DFT results

| Crystal | Method | Remark | log10 of the reaction efficiency k/k_coll at 100 °C in the high-pressure limit | log10 of the reaction efficiency k/k_coll at 200 °C in the high-pressure limit | log10 of the reaction efficiency k/k_coll at 300 °C in the high-pressure limit | log10 of the reaction efficiency k/k_coll at 400 °C in the high-pressure limit |
|---|---|---|---|---|---|---|
| gas-phase oxidative addition MoHCp(CO)2 + CH3OH → MoH2(CH3O)Cp(CO)2 | transition-state theory with Eckart tunneling on ωB97M-V//ωB97X-D3(BJ) | this method missed its lab check on rates; may be far slower at low pressure | -8.0 | -7.5 | -7.2 | -6.9 |
| gas-phase ligand exchange Ti(CH3)CpCl2 + Al(CH3)3 → Ti(CH3)2CpCl + Al(CH3)2Cl | transition-state theory with Eckart tunneling on ωB97M-V//ωB97X-D3(BJ) | not checked against measurements; overstated, as the saddle lies below the reactants | -6.4 | -6.4 | -6.3 | -6.3 |
| the gas-phase ligand exchange MoI4 + BCl3 → MoClI3 + BCl2I | transition-state theory with Eckart tunneling on ωB97M-V//ωB97X-D3(BJ) | not checked against measurements | -10.0 | -8.9 | -8.2 | -7.7 |
| the gas-phase ligand exchange IrCl(CO)3 + Al(C2H5)3 → Ir(C2H5)(CO)3 + Al(C2H5)2Cl | transition-state theory with Eckart tunneling on ωB97M-V//ωB97X-D3(BJ) | not checked against measurements; overstated, as the saddle lies below the reactants | -1.7 | -2.9 | -3.6 | -4.1 |